DFT results

Sn2SbPS6 (Cmc21) by r2SCAN+rVV10 → volume per atom 24.9 A^3/atom
HNbS2 (P6_3/mmc) by r2SCAN+D4 → minimum splitting between the top two valence bands near the VBM 0.11 eV, effective hole mass mh* along the direction of smallest mass 0.73 m_e, mh* along the heaviest direction 1.68 m_e, VB1–VB2 splitting at the VBM 0.44 eV, mean valence-band hole mass parallel to the layers 0.73 m_e
AsLiYb (Pnma) by r2SCAN meta-GGA → ρ 7.10 g cm⁻³, E_hull (compound itself excluded from the hull) 9 meV atom⁻¹, crystal binding energy relative to isolated atoms 3.36 eV per atom, electronic density of states at the Fermi level N(EF) 0.19 per eV per atom
O4Zn2Zr (R-3m) by r2SCAN+rVV10 → ρ 5.94 g cm⁻³, E_hull (compound itself excluded from the hull) 153 meV atom⁻¹, crystal binding energy relative to isolated atoms 5.39 eV per atom
PbSe3Sr2 (P4/mmm) by r2SCAN+rVV10 → heat of formation -1.82 eV per atom
Se6Zn (C2) by r2SCAN+rVV10 → total magnetic moment per atom 0.00 μB/atom
I2NOZr2 (Pmm2) by rev-vdW-DF2 → ρ 5.32 g cm⁻³, E_hull (compound itself excluded from the hull) 120 meV atom⁻¹, electronic density of states at the Fermi level N(EF) 0.14 per eV per atom
Cu2HfTe3 (C2/m) by r2SCAN meta-GGA → optical permittivity ε_opt 14.20, minimum optical phonon frequency at q = 0 41 1/cm, highest zone-centre vibrational frequency including the LO shift 209 1/cm, 1/ε∞ − 1/ε_0 0.0162
Cl4LiOTa (C2/m) by HSE06 hybrid DFT → theoretical energy gap 3.84 eV
MgCuGe (P4/nmm) by DFT (PBEsol) → theoretical energy gap 0.00 eV
AgF6LiRa2 (Fm-3m), share: 37 by PBE0 with 37% exact exchange → PBE0 band gap with 37% exact exchange 6.59 eV
AcNaS2 (I4_1/amd) by r2SCAN+rVV10 → volume per atom 27.2 A^3/atom
TaNb4Sb2Te2 (C2/m) by PBEsol, quasi-harmonic to first order → orientationally averaged linear TEC α at T = 300 K (GGA-PBEsol) 8.4 ppm/K, average linear thermal expansion coefficient from 300 to 1000 K calculated with PBEsol 8.8 ppm/K, PBEsol Grüneisen parameter γ at 300 K 1.38, PBEsol temperature derivative of pressure at constant volume at 300 K 2.62 MPa/K
Na2O2 (sodium peroxide) (P-62m) by r2SCAN, for one domain at 0 K → magnitude of the longitudinal piezoelectric coefficient d33 along c 0.0 pC/N
ε-titanium hydride by r2SCAN meta-GGA → ω_max(Γ) without LO-TO splitting 1411 1/cm, frequency of the lowest-lying optical mode 1086 1/cm, frequency ω for in-phase motion of hydrogen and its periodic copies 1226 1/cm
CsI3Ti (P6_3/mmc) by r2SCAN+rVV10 → ρ 4.80 g cm⁻³, E_hull (compound itself excluded from the hull) -38 meV atom⁻¹, crystal binding energy relative to isolated atoms 3.32 eV per atom
CsInTiCl6 (F-43m) by HSE06 hybrid DFT → theoretical energy gap 1.99 eV
C4MoNbTh4 (Cm) by r2SCAN meta-GGA → ρ 10.17 g cm⁻³, crystal binding energy relative to isolated atoms 6.96 eV per atom, electronic density of states at the Fermi level N(EF) 0.617 per eV per atom
NaTe6Th2Tl3 (C2/m) by r2SCAN+rVV10 → minimum optical phonon frequency at q = 0 35 1/cm, highest zone-centre vibrational frequency including the LO shift 165 1/cm
Hg2MgSr (P4/mmm) by r2SCAN meta-GGA → total magnetic moment per atom 0.00 μB/atom
Ca5Y7Cu6Si6 (P-3m1) by DFT (PBEsol) → heat of formation -0.52 eV per atom
AcFr2S4Y (P-3m1) by r2SCAN meta-GGA → volume per atom 33.0 A^3/atom
Ba2CeO6Zr (C2/m), temperature: 300 by Boltzmann equation in PET-OMat, on a structure that the potential relaxed and DFT didn't → average lattice thermal conductivity at 300 K from the Boltzmann transport equation with a machine-learned potential 1.85 W/(m·K), κL along the highest-κL direction (BTE, MLIP, 300 K) 2.02 W/(m·K), Boltzmann-transport lattice thermal conductivity κl along the poorest-conducting direction at 300 K from a machine-learned force field 1.72 W/(m·K), lattice thermal conductivity anisotropy ratio κ_max/κ_min at 300 K (BTE, machine-learned potential) 1.17, κL,avg (300 K, isotopically pure, BTE, MLIP) 1.85 W/(m·K), average phonon linewidth as a percentage of frequency at 300 K from a BTE calculation with a machine learning potential (MLP) 6.5 %
Bi2CaMg (P4/nmm) by phonons alone in PBEsol, at 300 K → electron λ_mfp(300 K) 6.6 nm